## Au2SnS2Se [Cmc21]
r2SCAN results
E_form: -0.24 eV per atom

## YCu4Zn2 [I4/mmm]
r2SCAN results
E_form: -0.24 eV per atom

## Na3LiH4Se4 [P1]
r2SCAN results
E_form: -0.70 eV per atom

## CdZnGe2Bi4 [I-4]
r2SCAN results
E_form: 0.14 eV per atom

## Ag2WS4 [I-42m]
LDA results
E_form: -0.37 eV per atom

## FeRuGa6 [Pmn21]
PET-OMat-S+D3(BJ) (machine-learned potential) results
E_form: -0.29 eV per atom

## La6Al3Ga2Ge [C2]
r2SCAN results
E_form: -0.62 eV per atom

## Ca4AuZn [P4/mmm]
LDA results
E_form: -0.38 eV per atom